hydroxylated monoclinic ZrO2(-111) slab with 4.5 bridging OH groups per square nanometre, bearing the O-H* + MoO2Br2 → O-MoO2Br* + HBr product, reaction MoO2Br* + H2 → MoHO2* + HBr, simulation cell cross-section 1.33 nm² / r²SCAN+rVV10 (remark: not checked against measurements; the adsorbed and transition states count from slightly different forms of the surface; the reference surface relaxed to a lower form) / activation barrier (from the adsorbed state): 1.68 eV
TiN(111) ending in a complete oxygen layer at the would-be nitrogen sites, with every third O atom bonded to H, reaction O-H* + Hf(MeCp)2Me2 → O-Hf(MeCp)2Me* + CH4 (Hf(MeCp)2Me2 = dimethylbis(methylcyclopentadienyl)hafnium), simulation cell cross-section 1.62 nm² / rev-vdW-DF2//r²SCAN+rVV10 (remark: r2SCAN+rVV10 missed its lab check on barriers; a higher saddle may lie on the way) / activation barrier (from the adsorbed state): 0.69 eV / transition-state energy (relative to the separated reactants): -0.23 eV
bare W(110), HfCl4 adsorbed on a full inhibitor layer of phenylphosphonic acid (bound by PhPO3H2 → PC6H6O3* + ½ H2; 2.0 per nm²), 1.48 nm² cell / rev-vdW-DF2//r²SCAN+rVV10 (remark: not checked against measurements) / molecular adsorption energy (negative if bound): -1.14 eV
amorphous HfO2 with 6.7×10¹⁴ OH/cm², reaction O-H* + Hf(NMe2)4 → O-Hf(NMe2)3* + HNMe2 (Hf(NMe2)4 = tetrakis(dimethylamido)hafnium) at a full inhibitor layer of 1,2-ethanedithiol (bound by ethanedithiol + OH* → C2H5S2* + H2O; 3.3 per nm²), less one molecule per cell,, surface cell area 1.19 nm², p = 10 Pa / transition-state theory on ωB97M-V//r²SCAN+rVV10 (remark: not checked against measurements; from a constrained structure, not a true saddle; one patch of a glass that a learned potential made; with estimated vibrations) / log10 of the net rate per site in s⁻¹, ignoring competing reactions (150 °C): 4.1 / log10 of the net rate per site in s⁻¹, ignoring competing reactions (250 °C): 4.1 / log10 of the net rate per site in s⁻¹, ignoring competing reactions (350 °C): 4.0
amorphous Al2O3 with 7.2×10¹⁴ OH/cm², reaction O-[C10H23Si]* + MoO2Cl2 → O-MoOCl2(O[C10H23Si])* at a full inhibitor layer of (dimethylamino)dimethyl(octyl)silane (bound by SiMe2(nOct)(NMe2) + H* → SiC10H23* + C2H7N; 2.7 per nm²), surface cell area 1.11 nm², p = 10 Pa / transition-state theory on optB88-vdW//r²SCAN+rVV10 (remark: not checked against measurements; an unconfirmed saddle; one patch of a glass that a learned potential made; the slab has a lower form; with estimated vibrations) / log10 of the rate constant of the reaction from the adsorbed state in s⁻¹ (400 °C): 0.1
bare Mo(110) surface, reaction CH3O3S* → CH3* + O3S* at a full inhibitor layer of methanesulfonic acid (bound by MeSO3H → CH3SO3* + ½ H2; 5.9 per nm²), simulation cell cross-section 1.54 nm² / optB88-vdW//r²SCAN+rVV10 (remark: r2SCAN+rVV10 missed its lab check on layers' densities and losses; from a constrained structure, not a true saddle; its electronic state is in doubt; other bonds change too; the path was followed in a higher electronic state; the saddle may be that of another motion) / activation barrier: 1.26 eV
bare Ru(0001) surface, reaction Al(iBu)3 → Al(iBu)2* + iBu* (Al(iBu)3 = triisobutylaluminium) at a full inhibitor layer of aniline (bound by aniline → C6H6N* + ½ H2; 1.9 per nm²), surface cell area 1.57 nm², p = 10 Pa / transition-state theory on r²SCAN+rVV10 (remark: not checked against measurements; an unconfirmed saddle; the product can fall back, so it assumes a further step that takes 1 s; with estimated vibrations) / log10 of the net rate per site in s⁻¹, ignoring competing reactions (150 °C): -9.5 / log10 of the net rate per site in s⁻¹, ignoring competing reactions (250 °C): -7.7 / log10 of the net rate per site in s⁻¹, ignoring competing reactions (350 °C): -6.5
clean NiSi(010) (Pnma setting, b the shortest axis), reaction Ru(EtCp)2 → C14H17Ru* + H* (by C-H scission; Ru(EtCp)2 = bis(ethylcyclopentadienyl)ruthenium) at a full inhibitor layer of aniline (bound by aniline → C6H6N* + H*; 2.7 per nm²), surface cell area 1.13 nm², p = 10 Pa / transition-state theory on rev-vdW-DF2//r²SCAN+rVV10 (remark: not checked against measurements; from a constrained structure, not a true saddle; the slab has a lower form; the top may be a constrained point on the way into the layer; with estimated vibrations) / Arrhenius activation energy of the reaction from the adsorbed state (250 °C): 1.71 eV / log10 of the rate constant of the reaction from the adsorbed state in s⁻¹ (250 °C): -3.4 / log10 of the reverse rate constant in s⁻¹ (250 °C): -0.9 / log10 of the reaction probability per collision (250 °C): -14.1
Si(100)-2×1 fully covered by H–Si–Si–NH2 dimers with the same orientation along the row, bis(ethylcyclopentadienyl)ruthenium adsorbed on a full inhibitor layer of butanethiol (bound by BuSH + NH2* → C4H9S* + NH3; 3.4 per nm²), simulation cell cross-section 1.18 nm² / transition-state theory on HSE06-D3(BJ)//r²SCAN+rVV10 (remark: not checked against measurements; with estimated vibrations) / Arrhenius activation energy of molecular desorption (250 °C): 0.58 eV / log10 of the rate constant of molecular desorption in s⁻¹ (150 °C): 11.3 / log10 of the rate constant of molecular desorption in s⁻¹ (250 °C): 12.6
amorphous SiO2 with 4.1×10¹⁴ OH/cm², SiH2I2 adsorbed on a full inhibitor layer of (dimethylamino)trimethylsilane (bound by SiMe3(NMe2) + H* → SiC3H9* + C2H7N; 2.8 per nm²), less one molecule per cell,, surface cell area 1.45 nm², p = 10 Pa / transition-state theory on r²SCAN+rVV10 (remark: not checked against measurements; one patch of a glass that a learned potential made; the slab has a lower form; with estimated vibrations) / log10 of the equilibrium fractional coverage by the intact molecule, ignoring reactions (400 °C): -10.0
bare Cu(110), reaction C5H14NSi* → CH2* + C4H12NSi* at a full inhibitor layer of (dimethylamino)trimethylsilane (bound by SiMe3(NMe2) → SiC5H14N* + ½ H2; 1.9 per nm²), 1.08 nm² cell / RPBE//r²SCAN+rVV10 (remark: r2SCAN+rVV10 missed its lab check on layers' densities and losses; the products may lie far above their lowest places) / reaction energy (to the adsorbed products): 1.33 eV
disordered RuO2 layer on Ru(0001), with 3.8 OH per nm² (a model of ruthenium's native oxide), tricarbonyl(1,3-cyclohexadiene)ruthenium adsorbed, simulation cell cross-section 1.57 nm² / r²SCAN+rVV10 (remark: a lower, reacted state exists; one patch of a glass that a learned potential made) / change in the cell's dipole moment on adsorption (positive if its positive end points outward): -0.13 e Å / change in work function on adsorption: 0.15 eV / zero-point correction to the adsorption energy: 0.01 eV / harmonic entropy of adsorption (250 °C, 1 bar): -190 J/(mol K)
amorphous Si3N4 with 4.3 NH2 and 4.3 NH per nm², reaction [C9H21NO3Si]H* + Ru(EtCp)2 → [C9H21NO3Si]Ru(EtCp)* + EtCpH (Ru(EtCp)2 = bis(ethylcyclopentadienyl)ruthenium) at a full inhibitor layer of (3-aminopropyl)triethoxysilane (bound by APTES → SiC9H22NO3* + H*; 1.7 per nm²), 1.16 nm² cell / optB88-vdW//r²SCAN+rVV10 (remark: not checked against measurements; a spectator ligand has slipped on or left its metal; its edge-sharing tetrahedra may be unusually reactive; one patch of a glass that a learned potential made; the reference layer relaxed to a lower form; the slab has a lower form) / reaction energy (from the separated reactants to the adsorbed products): 2.02 eV
wurtzite CoO(0001) with 5.7 bridging OH per nm² (a model of cobalt's native oxide), reaction O-H* + HfCl4 → O-HfCl3* + HCl at a full inhibitor layer of (dimethylamino)trimethylsilane (bound by SiMe3(NMe2) + H* → SiC3H9* + C2H7N; 2.8 per nm²), 1.40 nm² cell, gas at 10 Pa / transition-state theory on optB88-vdW//r²SCAN+rVV10 (remark: not checked against measurements; from a constrained structure, not a true saddle; other bonds change too; the inhibitors move aside, over an unknown barrier; the top may be a constrained point on the way into the layer; this method nearly closes the oxide's gap; with estimated vibrations) / log10 of the net rate per site in s⁻¹, ignoring competing reactions (150 °C): -17.8 / log10 of the net rate per site in s⁻¹, ignoring competing reactions (250 °C): -14.9 / log10 of the net rate per site in s⁻¹, ignoring competing reactions (350 °C): -12.8